Cs2AgBiBr6 double perovskite, ε_biax = +2.4% in the (001) plane | SCAN | mean atomic volume 37.1 Å^3/atom